beta-NaCaAlF6, conduction electrons
functional: HSE06+SOC
Seebeck coefficient at 600 K and a carrier concentration of 1e+18 cm⁻³: -513 uV/K
Seebeck coefficient at 600 K and a carrier concentration of 1e+19 cm⁻³: -317 uV/K
Seebeck coefficient at 600 K and a carrier concentration of 1e+20 cm⁻³: -139 uV/K

Hf3ZrO8 (I-42m), electrons
functional: r2SCAN+SOC
Seebeck coefficient at 600 K and a carrier concentration of 1e+18 cm⁻³: -724 uV/K
Seebeck coefficient at 600 K and a carrier concentration of 1e+19 cm⁻³: -526 uV/K
Seebeck coefficient at 600 K and a carrier concentration of 1e+20 cm⁻³: -332 uV/K
Seebeck coefficient at 600 K and a carrier concentration of 1e+21 cm⁻³: -153 uV/K